We ran harmonic transition-state theory on rev-vdW-DF2 on Mo–(CH3)3CN bond scission in surface-bound Mo((CH3)3CN)2Cl2, yielding Mo((CH3)3CN)Cl2* and (CH3)3CN*, on a (110) molybdenum surface with 11.4 coadsorbed H atoms per nm² (surface cell area 1.75 nm²) (remark: this method missed its lab check on clean surfaces' barriers; may be too fast, as any rise to the separated fragments isn't counted) and found that its decadic logarithm of the forward rate coefficient in s⁻¹ at 200 °C is 5.6, its decadic logarithm of the forward rate coefficient in s⁻¹ at 300 °C is 6.7, its decadic logarithm of the forward rate coefficient in s⁻¹ at 400 °C is 7.4 and its log₁₀ of the reaction probability per gas-surface collision at 300 °C, without blocking by the layer is 0.0. When Rh(100): SiHSiH* → 2 SiH* is calculated with harmonic transition-state theory on r²SCAN+rVV10//rev-vdW-DF2 (remark: the same calculation in rev-vdW-DF2 missed its lab check on barriers; an adsorbate has partly split), the decadic logarithm of the forward rate coefficient in s⁻¹ at 200 °C is -0.3, the decadic logarithm of the forward rate coefficient in s⁻¹ at 300 °C is 2.1 and the decadic logarithm of the forward rate coefficient in s⁻¹ at 400 °C is 3.7. We ran harmonic transition-state theory on rev-vdW-DF2 on CH2CHNH2* → CHCHNH2* + H* on the Al-terminated NiAl(100) surface (remark: this method missed its lab check on barriers) and found that its decadic logarithm of the forward rate coefficient in s⁻¹ at 200 °C is 0.8, its decadic logarithm of the forward rate coefficient in s⁻¹ at 300 °C is 3.0, its decadic logarithm of the forward rate coefficient in s⁻¹ at 400 °C is 4.5, its log10(k_rev/s⁻¹) at 300 °C, per site at unit coverages is 0.1 and its log10 of the reaction probability per incident gas molecule at 300 °C is 0.0. We ran harmonic transition-state theory on r²SCAN+rVV10//rev-vdW-DF2 on the reaction Cu(acac)2* + H* → Cu(acac)* + Hacac* on Al-terminated θ-CuAl2(001) (Hacac: acetylacetone (enol), acac: acetylacetonate) (remark: the same calculation in rev-vdW-DF2 missed its lab check on barriers; the surface itself rearranges) and found that its log10 of the forward rate coefficient in s⁻¹ per surface site at 200 °C, for unit coverages of the reactants is -9.4, its log10 of the forward rate coefficient in s⁻¹ per surface site at 300 °C, for unit coverages of the reactants is -5.3 and its log10 of the forward rate coefficient in s⁻¹ per surface site at 400 °C, for unit coverages of the reactants is -2.4. When Ir(CH2CHCH2)3(ads) → Ir(CH2CHCH2)2(CH2CCH2)(ads) + H(ads) on Ir(111) at an O precoverage of 5.0 nm⁻² (surface cell area 1.61 nm²) is calculated with harmonic transition-state theory on r²SCAN+rVV10//rev-vdW-DF2 (remark: the same calculation in rev-vdW-DF2 missed its lab check on clean surfaces' barriers; may be too fast, as any rise to the separated fragments isn't counted), the decadic logarithm of the forward rate coefficient in s⁻¹ at 200 °C is 9.7, the decadic logarithm of the forward rate coefficient in s⁻¹ at 300 °C is 10.4 and the decadic logarithm of the forward rate coefficient in s⁻¹ at 400 °C is 10.8. We ran harmonic transition-state theory on RPBE//rev-vdW-DF2 on SiH(CH3)3(ads) → SiH(CH3)2(ads) + CH3(ads) on O-covered Ru(0001), initial O coverage 9.8 atoms nm⁻² (surface cell area 1.02 nm²) (remark: the barrier may be too high, as the path starts above the reactants' lowest state; the layer rearranges into a higher form than its reference, and a lower one may exist; DFT didn't follow the whole path; may be too fast, as any rise to the separated fragments isn't counted) and found that its decadic logarithm of the forward rate coefficient in s⁻¹ at 200 °C is -11.0, its decadic logarithm of the forward rate coefficient in s⁻¹ at 300 °C is -7.2 and its decadic logarithm of the forward rate coefficient in s⁻¹ at 400 °C is -4.5. We ran harmonic transition-state theory on optB88-vdW//rev-vdW-DF2 on the reaction Hf(MeCp)2(NH3)* → Hf(MeCp)2* + NH3* on Hf/N-terminated HfN(100) (remark: the same calculation in rev-vdW-DF2 missed its lab check on barriers; no saddle, as the path falls straight to the products) and found that its decadic logarithm of the forward rate coefficient in s⁻¹ at 200 °C is 11.6, its decadic logarithm of the forward rate coefficient in s⁻¹ at 300 °C is 11.9, its decadic logarithm of the forward rate coefficient in s⁻¹ at 400 °C is 12.1 and its log10(k_rev/s⁻¹) at 300 °C, per site at unit coverages is 1.2. When the elementary step CNH2* → CNH* + H* at the Co/Si-terminated (110) surface of CoSi2 is calculated with harmonic transition-state theory on r²SCAN+rVV10//rev-vdW-DF2 (remark: the same calculation in rev-vdW-DF2 missed its lab check on barriers), the decadic logarithm of the forward rate coefficient in s⁻¹ at 200 °C is 4.1, the decadic logarithm of the forward rate coefficient in s⁻¹ at 300 °C is 5.6, the decadic logarithm of the forward rate coefficient in s⁻¹ at 400 °C is 6.7 and the log10(k_rev/s⁻¹) at 300 °C, per site at unit coverages is 4.6. We ran harmonic transition-state theory on rev-vdW-DF2 on CH3CH2C* → CH3CHC* + H* on the Al-terminated Ni2Al3(10-11) surface (remark: this method missed its lab check on barriers) and found that its decadic logarithm of the forward rate coefficient in s⁻¹ at 200 °C is 2.7, its decadic logarithm of the forward rate coefficient in s⁻¹ at 300 °C is 4.5, its decadic logarithm of the forward rate coefficient in s⁻¹ at 400 °C is 5.8 and its log10(k_rev/s⁻¹) at 300 °C, per site at unit coverages is 6.1. We ran harmonic transition-state theory on rev-vdW-DF2 on the elementary step *SiF3 → *SiF2 + *F on tetragonal-phase MoSi2(110) with mixed Mo/Si termination (remark: this method missed its lab check on barriers) and found that its decadic logarithm of the forward rate coefficient in s⁻¹ at 200 °C is 5.5, its decadic logarithm of the forward rate coefficient in s⁻¹ at 300 °C is 6.8, its decadic logarithm of the forward rate coefficient in s⁻¹ at 400 °C is 7.7 and its log10(k_rev/s⁻¹) at 300 °C, per site at unit coverages is 11.6. We ran harmonic transition-state theory on rev-vdW-DF2 on the reaction HCN* → CH* + N* on Sc/Si-terminated ScSi(010) (axes c < a < b) (remark: this method missed its lab check on barriers) and found that its decadic logarithm of the forward rate coefficient in s⁻¹ at 200 °C is 4.0, its decadic logarithm of the forward rate coefficient in s⁻¹ at 300 °C is 5.5, its decadic logarithm of the forward rate coefficient in s⁻¹ at 400 °C is 6.5 and its log10 of the reaction probability per incident gas molecule at 300 °C is 0.0. We ran harmonic transition-state theory on RPBE//rev-vdW-DF2 on the reaction C2H6* → C2H5* + H* on Si/Ti-terminated C54-TiSi2(131) (axes a < b < c) (remark: the barrier may be too low, as DFT didn't follow the whole path) and found that its decadic logarithm of the forward rate coefficient in s⁻¹ at 200 °C is 1.5, its decadic logarithm of the forward rate coefficient in s⁻¹ at 300 °C is 3.2, its decadic logarithm of the forward rate coefficient in s⁻¹ at 400 °C is 4.5, its log10(k_rev/s⁻¹) at 300 °C, per site at unit coverages is 8.4 and its log10 of the reaction probability per incident gas molecule at 300 °C is -11.6. When the reaction Ni(dmap)2* → Ni(CH3N(CH3)CH2C(CH3)O)(dmap)* + H* on Ni/Si-terminated NiSi(111) (dmap: 1-dimethylamino-2-propoxide) is calculated with harmonic transition-state theory on rev-vdW-DF2 (remark: this method missed its lab check on barriers), the decadic logarithm of the forward rate coefficient in s⁻¹ at 200 °C is -5.7, the decadic logarithm of the forward rate coefficient in s⁻¹ at 300 °C is -2.5, the decadic logarithm of the forward rate coefficient in s⁻¹ at 400 °C is -0.2 and the log10(k_rev/s⁻¹) at 300 °C, per site at unit coverages is 2.0.